Calculations on CoMn6O12Sb (space group P1) with PBE+U yield an a of 6.521 Å, a lattice parameter b of 6.521 Å and a c-axis lattice parameter of 6.568 Å.